Compound  Symmetry  System  Method  Remark  Result
reaction Co(acac)3* → Co(CH3C(O)CHC(CH2)O)(acac)2* + H* on Co/Si-terminated CoSi(100) precovered with 1.3 acac per nm²  -  1.56 nm² cell, acac: acetylacetonate  r2SCAN+rVV10//rev-vdW-DF2  the same calculation in rev-vdW-DF2 missed its lab check on clean surfaces' barriers; the slab's lower magnetic state isn't used; it binds differently on the clean surface  energy of the transition state less that on the clean surface, both relative to the gas 1.32 eV
a vacancy of O at the 180° domain wall on (010) in polar orthorhombic (Pca21) HfO2  -  with the tetragonal pattern kept and the polar layers in register, at -1% biaxial strain across the polar axis, charge 0, defect at (0.25, 0.75, 0.25) of the non-polar parent's cell, 3-fold O site, one defect per 53 Å² of wall, wall moving with oxygen staying in its cation tetrahedron  LDA on r2SCAN+rVV10 geometries  not checked against measurements; may be far too low, as this method favours a form midway through the step  barrier for the wall to step through the defect (easier direction) 0.061 eV; barrier for the wall to step through the defect (harder direction) 0.062 eV; barrier for the same area of wall without the defect 0.128 eV
hydroxylated (1-102) face of α-Al₂O₃ with 4.1 singly coordinated and 4.1 multiply coordinated OH groups per nm²  -  band of the O-H stretch of hydrogen-bonded OH bonded to three Al (the highest in wavenumber of 3 such; one mode per cell) at the reacting site after the step O-H* + SiMe3(NMe2) → O-SiMe3* + HNMe2, 1.2 nm² cell  DFT-PBEsol  not checked against measurements; the product may have lower forms  infrared intensity (per cell, field normal to the surface) 300 km/mol
gaseous HfCl2(hmds)  -  name: (bis(trimethylsilyl)amido)dichlorohafnium  ωB97M-V//ωB97X-D3(BJ)  not checked against measurements  adiabatic electron affinity 1.04 eV
Rh  Fm-3m  free-standing 3.95 nm thick (111) film, 18 atomic layers  PBEsol on rescaled r2SCAN geometries  this method missed its lab check on elements' work functions  work function 5.29 eV
Ti replacing Al, plus added H, near the interface of an amorphous Al₂O₃ layer on amorphous InGaZnO₄  -  1.3 Å into the amorphous Al2O3 from interface 1  DFT-HSE06  one site in one model; the passivant doesn't stay bonded at the defect; its depth differs with its charge; not checked against measurements  passivation reaction energy (negative if exothermic) exchanging atoms with H2 molecules (Fermi level at mid-gap of amorphous InGaZnO4) -1.71 eV
SrTiO₃ with an amorphous structure  -  reaction Ti-O + HCl → Ti-Cl + H-O of one molecule with one Ti-O bond, at one 1.79 Å bond picked for a low transition state, with the attacked Ti bonded to 5 O, and the leaving O to 2 Ti and 1 Sr at angles of 106° and 157° to the bond  r2SCAN+rVV10  this method missed its lab check on reaction energies; a learned potential made the glass; other bonds change too; the search is unsure in glasses with a metal; the molecule falls apart with no barrier; the attacked bond doesn't fully break  free energy of reaction (each gas at 1 bar, 25 °C) -0.31 eV; free energy of reaction (each gas at 1 bar, 400 °C) 0.30 eV; free energy of reaction (each gas at 1 bar, 900 °C) 1.09 eV
(100)-oriented Si₀.₅Ge₀.₅ with a 2×1 surface whose dimer atoms each carry one H  -  etch step (*Si)2Si(OH)2 + H2O(g) + H2O(g) → (*Si)Si(OH)3 + *SiH + H2O(g) (H2O breaking the Si-Si back bond, with a second H2O as the proton's relay; once the site has reacted with 1 H2O), at the Si that starts bonded to O at 1.64, O at 1.65, Si at 2.36 and Si at 2.36 Å, whose 2.36 Å bond breaks, 1.22 nm² cell  r2SCAN+rVV10  this method missed its lab check on barriers; one random arrangement of the alloy  activation barrier (from the adsorbed state) 1.46 eV; transition-state energy (relative to the separated reactants) 0.35 eV; reverse barrier (from the adsorbed products) 1.57 eV
surface step AlH(CH₃)₂Cl* + RuCl₃* → Ru(CH₃)Cl₃* + AlH(CH₃)Cl* on the Al/Ru-terminated (110) face of RuAl  -  -  r2SCAN+rVV10//rev-vdW-DF2  the same calculation in rev-vdW-DF2 missed its lab check; only an estimate, as no saddle converged; the slab's lower magnetic state isn't used  activation barrier from the separately adsorbed reactants 0.27 eV
oxygen vacancy in amorphous In–Mg–O (In:Mg = 5:1)  -  mean over sites, Fermi level at the conduction band minimum, against ½O2  DFT-HSE06  a learned potential made the glass; not checked against measurements  formation energy (charge +2) 2.18 eV
Si(NH₂)₂(OH)-NHSiH₃ + H₃PO₄ reaction in water (Si–N bond breaking, silicon nitride cluster model)  -  no further explicit waters, etchant at 1 mol/L, associative path  PBE0-D3(BJ)/SMD//B3LYP-D4  this method missed its lab check  Gibbs energy of the fourth transition state relative to the separated reactants (Si-N breaks, 25 °C) -35.1 kJ/mol; Gibbs energy of the product complex relative to the separated reactants (25 °C) -76.7 kJ/mol
ordered Hf₀.₅Zr₀.₅O₂  Pc, #7  pair made of a substitutional Y impurity at the Hf site and a substitutional Sr impurity at the Hf site, polar orthorhombic phase, Hf and Zr in alternate (001) planes, charge 0, spin 1/2, about C1 symmetry, nucleus: Zr with 7 O at 2.08 to 2.30 Å, 2.11 Å from the atom with the most spin  r2SCAN on HSE06 geometries  a lower, rearranged state exists  quadrupole coupling eQVzz/h of ⁹¹Zr -32.3 MHz; net spin on the atom (in its Voronoi cell) -0.013 electrons
low-cristobalite SiO₂(101) (single-silanol coverage: 4.9 nm⁻²)  -  band of the O-H stretch of OH bonded to Hf (2 modes per cell) at the reacting site before the step O-Hf(NEtMe)(OH)2* + H2O → O-Hf(OH)3* + HNEtMe (earlier: Hf(NEtMe)4 binds at O-H and loses NEtMe as HNEtMe, then H2O replaces the grafted group's NEtMe with OH, releasing HNEtMe (twice)), 1.6 nm² cell  DFT-PBEsol  not checked against measurements  infrared intensity (per cell, field normal to the surface) 16 km/mol
metal-insulator-metal stack (amorphous Ta₂O₅, TiN(001) electrodes, O excess of 5.2 atoms/nm²)  -  Ta atom (bonded to 5 O at 1.83 to 2.14 Å; 2.4 Å from the defect's centre; 3.3 Å into the amorphous Ta2O5 from the electrode's outer plane) at an O vacancy (1.9 Å into the amorphous Ta2O5 from the electrode's outer plane) in a stack  r2SCAN ΔSCF  atoms' shifts narrowly missed their lab check; one small model of the interface; a lower structure may be missing; a final state screened by an electron from the metal, up to 1 eV under the poorly screened one; the oxide's binding energies are probably too high  difference of the Ta 4f binding energy from that of gaseous TaF5 (the solid's counted from the Fermi level, and the gas's from the vacuum level) -10.27 eV
amorphous In-Ga-Zn oxide (In:Ga:Zn = 10:1:1)  -  O atom (bonded to 2 In and 1 Ga; 2.89 Å from the defect) at an O vacancy with one H 2.6 Å away (charge -1; as H on metal; the missing O was bonded to 3 In; the metals nearest to the vacant site are In at 1.9 Å, In at 2.2 Å, In at 2.3 Å, In at 2.9 Å and Zn at 3.2 Å)  LAK on r2SCAN geometries  such values missed their lab check; a learned potential made the glass; it may ionize in a larger cell; metals trap two of the electrons, and in HSE06 such forms are almost never as stable as charge +1  quadrupole coupling C_Q of ¹⁷O 3.44 MHz
beta-silicon carbide  -  substitutional Fe impurity at the C site, charge +3, 3 unpaired electrons, Fe relaxed off the site, like an interstitial beside a vacancy, no free-carrier scattering, 1e20 defects/cm³  HSE06 (partly with r2SCAN force constants) + T-matrix and Boltzmann transport  the same calculation in r2SCAN missed its lab check on dopants that give free carriers; the defect's scattering is probably a little low; leaves out scattering by the defect's spin or reorientation; may not be converged in the phonon mesh; from a small supercell, whose images affect the defect strongly  lattice thermal conductivity at 300 K (with only the defect's force-constant change) 208 W/(m K)